First-principles data

compound  symmetry  system  functional  isotropic hyperfine parameter A_iso of ¹⁴N [MHz]  dipolar hyperfine coupling T of ¹⁴N (A∥ = A_iso + 2T) [MHz]  C_Q(¹⁴N) [MHz]  η_Q  Voronoi spin population of the atom [electrons]  integrated p spin density inside the atomic PAW sphere [electrons]
wurtzite AlN  P63mc  O on N's site next to Zr on Al's site, charge -1, spin 1/2, about Cs symmetry, nucleus: N with 3 Al at 1.85 to 1.88 Å and 1 Zr at 2.12 Å, 2.12 Å from the atom with the most spin, mean of 2 alike  HSE06 hybrid DFT  -0.28  1.45  -0.83  0.48  0.042  0.009